When tellurium (Te) [Pm-3m] is calculated with PW91+SOC, the N(E) within ~0.2 eV of EF is 0.595 states/eV per atom and the mean Fermi speed is 13.88 10⁵ m/s.
We ran optB88-vdW on NiAs-type nickel bismuthide and found that its atomic volume is 19.9 A^3/atom.
When FeB2N3 [R32] (nonmagnetic calculation) is calculated with r2SCAN, the calculated energy gap is 0.00 eV.
When NiPdCo2 [Pmmm] is calculated with PET-OMat-S (machine-learned potential), the lowest zone-centre optic mode frequency (negative when imaginary) is 117.0 cm⁻¹.